| Compound | Symmetry | Functional | Result |
|---|---|---|---|
| orthorhombic BaCuSbTe$_3$ | Pmn2$_1$ | an independent-particle absorption spectrum (r²SCAN, shifted to HSE06's gap) | high-frequency dielectric constant ε$_∞$ in the independent-particle approximation 8.61; zero-frequency birefringence at the independent-particle level 0.033; long-wavelength refractive index (IPA) 2.93; polarization anisotropy of the absorption onset 0.03 eV; computed optical absorption edge minus bandgap 0.48 eV |
| SbSCl | P21/m | an independent-particle absorption spectrum (r²SCAN+D4, shifted to HSE06's gap) | high-frequency dielectric constant ε$_∞$ in the independent-particle approximation 5.77; zero-frequency birefringence at the independent-particle level 0.229; long-wavelength refractive index (IPA) 2.40; computed optical absorption edge minus bandgap 0.23 eV |